Calculated properties

CsMnGaF<sub>6</sub> in Imma, no. 74 by r2SCAN+U -> net magnetic moment μ 0.00 Bohr magnetons per atom
Y5PdSb2 in Pnma by r2SCAN+rVV10 -> net magnetic moment μ 0.15 Bohr magnetons per atom
NaBiMnF<sub>6</sub> in P-31c, no. 163 by r2SCAN+U -> net magnetic moment μ 0.00 Bohr magnetons per atom
VCoPt<sub>6</sub> in P4/mmm, no. 123 by DFT-r2SCAN -> net magnetic moment μ 0.00 Bohr magnetons per atom
Na<sub>3</sub>LiNp<sub>2</sub>Te<sub>6</sub> in C2/m, no. 12 by r2SCAN+rVV10 -> net magnetic moment μ 0.50 Bohr magnetons per atom
Cs4(O2)3 in P1 by DFT-r2SCAN -> net magnetic moment μ 0.10 Bohr magnetons per atom
Sr<sub>2</sub>LaPtO<sub>6</sub> in P2<sub>1</sub>/c, no. 14 by DFT-r2SCAN -> net magnetic moment μ 0.10 Bohr magnetons per atom
V<sub>2</sub>O<sub>3</sub>F<sub>2</sub> in P-1, no. 2 by r2SCAN+U -> net magnetic moment μ 0.29 Bohr magnetons per atom
Sr<sub>8</sub>PtGa<sub>2</sub> in C2/m, no. 12 by r2SCAN+rVV10 -> net magnetic moment μ 0.08 Bohr magnetons per atom
HfVFe in Amm2, no. 38 by DFT-r2SCAN -> net magnetic moment μ 0.27 Bohr magnetons per atom
ScCo6Ge4 in P-6m2 by DFT-r2SCAN -> net magnetic moment μ 0.00 Bohr magnetons per atom
CsUIrO<sub>6</sub> in Imma, no. 74 by DFT-r2SCAN -> net magnetic moment μ 0.00 Bohr magnetons per atom